Calculated properties

[GGA-PBE] AgNiAsBr [R3m, no. 160], at 6 gigapascals: lattice parameter a = 3.426 Å, lattice constant c = 21.93 Å, ρ = 7.180 g/cc, average distance from each atom to its closest neighbor = 2.463 Å, smallest first-neighbour distance of nickel = 2.359 Å, longest Ni bond length in the first coordination shell = 2.527 Å
[PET-OMat-S (machine-learned potential)] TiTaWCo9 [P3m1, no. 156], [0001] axis strained uniaxially by -2.4%: strain energy = 8.656 meV/atom, uniaxial stress (tension positive) = -10.07 GPa
[PET-MAD-S 1.6 (machine-learned potential)] titanium aluminium carbide 312 [P63/mmc, no. 194], [0001] axis strained uniaxially by -1.5%: strain energy = 2.559 meV/atom, uniaxial stress (tension positive) = -4.271 GPa
[PBE+D3(BJ)] SnZnS2 [Cm, no. 8]: B0 = 37 GPa
[PBE+D3(BJ)] SbB2As3 [P-3m1, no. 164]: lattice parameter a = 3.355 Å, lattice constant c = 21.53 Å, ρ = 5.828 g/cc, average distance from each atom to its closest neighbor = 2.105 Å
[revTPSS] Co3Cu5 [P2/m, no. 10]: electronic density of states near the Fermi level (within about 0.2 eV) = 0.667 states/eV per atom, spin polarization near EF = -52.79 %, maximum site-projected spin moment = 1.782 Bohr magnetons
[PBEsol+SOC] TiReS2Se2, atomically thin sheet (remark: doubtful): E_vac − EF = 5.73 eV
[GGA-PBE] CaCoO2 [P4/mmm], +2% uniaxial strain along [100], other dimensions held: electronic density of states near the Fermi level (within about 0.2 eV) = 0.766 states/eV per atom, mean Fermi velocity ⟨vF⟩ = 2.701 10⁵ m/s, spin polarization near EF = -76.41 %, maximum site-projected spin moment = 1.818 Bohr magnetons, strain energy = 3.160 meV/atom, uniaxial stress (tension positive) = 4.281 GPa
[GGA-PBE] Sn2GeSi [Pmm2, no. 25], [001] axis strained uniaxially by +0.5%: lattice parameter a = 4.279 Å, b = 4.339 Å, lattice constant c = 6.222 Å, ρ = 4.861 g/cc, average distance from each atom to its closest neighbor = 2.588 Å, smallest first-neighbour distance of germanium = 2.517 Å
[rSCAN] lutetium orthoniobate [P-4m2, no. 115] (remark: doubtful): me* = 0.68 m_e
[r²SCAN+D3(BJ)] AlB3N4 [P-6m2, no. 187]: cell volume per atom = 10.7 Å³/atom
[GGA-PBEsol] Rh3Co2Al5 [C2/m, no. 12]: electronic density of states near the Fermi level (within about 0.2 eV) = 0.364 states/eV per atom